harmonic transition-state theory on RPBE//rev-vdW-DF2 run on the reaction OH* → H* + O* on Ru(10-11) finished: log10(kf/s⁻¹) at 200 °C = 6.8, log10(kf/s⁻¹) at 300 °C = 7.8, log10(kf/s⁻¹) at 400 °C = 8.6, log10 of the reverse rate constant in s⁻¹ at 300 °C, per site at unit coverages = 2.0
harmonic transition-state theory on rev-vdW-DF2 run on surface reaction CCHO_ads → CCO_ads + H_ads on single-crystal Mo(321) (remark: this method missed its lab check on barriers) finished: log10(kf/s⁻¹) at 200 °C = 5.9, log10(kf/s⁻¹) at 300 °C = 7.2, log10(kf/s⁻¹) at 400 °C = 8.1, log10 of the reverse rate constant in s⁻¹ at 300 °C, per site at unit coverages = 5.2